crystal, space group, case, theory, remark, "equilibrium Ea for Rh-vacancy-assisted diffusion from the ground-state site, Rh-rich [eV]", "equilibrium Ea for Rh-vacancy-assisted diffusion from the ground-state site, Al-rich [eV]"
cubic rhodium aluminide (RhAl), Pm-3m, "calcium impurity atoms dissolved, rich limits set by the pure elements or spontaneous vacancies, ignoring other compounds", PBEsol on r²SCAN geometries, the same calculation in r2SCAN missed its lab check; may not be converged with the cell's size; this route is in doubt, 9.45, 3.64